Calculated properties

Formula, Space group, Case, Method, Result
LuCuSi, "P63mc, no. 186", +3% biaxial strain in the (0001) plane, DFT (PBEsol), N(E) within ~0.2 eV of EF 0.171 states/eV per atom; strain energy per atom 19.91 meV atom⁻¹; mean in-plane stress σ∥ (positive = tensile) 6.268 GPa
CuGa2Te4, "P-42m, no. 111", -, DFT (PBEsol), N(E) within ~0.2 eV of EF 0.486 states/eV per atom; arithmetic mean of the Voigt and Reuss shear moduli 16.08 GPa; Young's modulus E in the Hill approximation 42.39 GPa; C11 53.80 GPa; C12 34.45 GPa; C13 30.05 GPa
Ti2NiAu, "P4mm, no. 99", +2.4% biaxial strain in the (100) plane, DFT (r2SCAN), N(E) within ~0.2 eV of EF 0.715 states/eV per atom; ⟨vF⟩ 3.031 10⁵ m/s; strain energy per atom 9.703 meV atom⁻¹; mean in-plane stress σ∥ (positive = tensile) 4.203 GPa
HfRh2Zn, "Fm-3m, no. 225", -, SCAN, N(E) within ~0.2 eV of EF 0.148 states/eV per atom
Zr2Ti2GeSi, "P4mm, no. 99", +2% biaxial strain in the (001) plane, AM05, N(E) within ~0.2 eV of EF 0.884 states/eV per atom; strain energy per atom 11.81 meV atom⁻¹; mean in-plane stress σ∥ (positive = tensile) 5.124 GPa
ZrMo3N2, "Amm2, no. 38", -, DFT (PBEsol), N(E) within ~0.2 eV of EF 0.657 states/eV per atom
VWCu2, "Cmmm, no. 65", on the lattice of VWIr2, DFT-LDA, N(E) within ~0.2 eV of EF 1.088 states/eV per atom; ⟨vF⟩ 2.806 10⁵ m/s
LaPt3, "Pm-3m, no. 221", on the lattice of LaSn3, WC, N(E) within ~0.2 eV of EF 0.929 states/eV per atom
W4VRu, "P4/mmm, no. 123", -, optPBE-vdW, N(E) within ~0.2 eV of EF 0.945 states/eV per atom
Ta2Pb, "Cmcm, no. 63", -, LDA (VWN), N(E) within ~0.2 eV of EF 0.547 states/eV per atom
SrIrGe2, "R-3m, no. 166", "+2.25% biaxial strain in the (0001) plane, other dimensions held", DFT-LDA, N(E) within ~0.2 eV of EF 0.667 states/eV per atom; ⟨vF⟩ 4.037 10⁵ m/s; strain energy per atom 17.16 meV atom⁻¹; mean in-plane stress σ∥ (positive = tensile) 5.793 GPa
Sn2GeSi5, P3m1, -0.8% biaxial strain in the (0001) plane, TPSS, N(E) within ~0.2 eV of EF 0.093 states/eV per atom; strain energy per atom 1.609 meV atom⁻¹; mean in-plane stress σ∥ (positive = tensile) -1.267 GPa